Calculated properties

We ran r2SCAN meta-GGA on GaMg (Pmma) and found that its N(E_F) is 0.29 per eV per atom. When AlRh₄Sc₅ (P4/mmm) is calculated with r2SCAN meta-GGA, the ħω_p is 3.71 eV, the root-mean-square Fermi velocity is 5.16 ×10⁵ m/s, the ρλ is 19.7 ×10⁻¹⁶ Ω m², the lowest free-carrier plasma energy is 3.41 eV, the ω_p,max is 3.85 eV and the resistivity scaling figure of merit ρλ for the best axis is 17.2 ×10⁻¹⁶ Ω m². We ran r2SCAN meta-GGA on Ir₂Ni₅V₂ (P1̄) and found that its Ni–Ir nearest-neighbor distance is 2.48 Å, its V–Ni nearest-neighbor distance is 2.48 Å and its closest Ni–Ni contact distance is 2.49 Å. When GaRhSe₃ (P2₁/m) is calculated with r2SCAN+rVV10, the atomic volume is 22.7 A^3/atom. We ran r2SCAN shifted to the HSE06 gap on hexagonal Li₃P and found that its refractive index for 589 nm light polarised normal to the c axis is 2.70 and its refractive index for 589 nm light polarised parallel to the c-axis is 2.80. We ran r2SCAN+rVV10 on N₂Po₃Sr₆ (I4/mmm) and found that its ΔE(VB1–VB2) is 0.00 eV. We ran r2SCAN+rVV10 on Br₈CsHg₂Pu (P1̄) and found that its electron mass 4° off the [011̄] direction is 8.0 mₑ, its effective mass m_n* for electrons 23° away from the a axis is 17 mₑ and its electron mass 16° off the [11̄1̄] direction is 26 mₑ. When Mg2Ag3 (I4/mmm) is calculated with r2SCAN meta-GGA, the interband imaginary permittivity ε″ at 3 eV is 6.0 and the interband imaginary permittivity ε″ at 5 eV is 2.8.